Computed values

Task: estimate the HSE06-D3(BJ) on r²SCAN+rVV10 geometries result for one Xe atom on free-standing monolayer h-BN with a 16-atom hole (four rings, fused as in pyrene) whose 10 rim atoms each carry one H (the relaxed defect's two sides differ, and one is called the upper) (remark: r2SCAN+rVV10 missed its lab check on the few such cases measured; partly strain, at r2SCAN+rVV10's lattice constant).
Answer: barrier to pass through the sheet from its physisorption well on the upper side 0.040 eV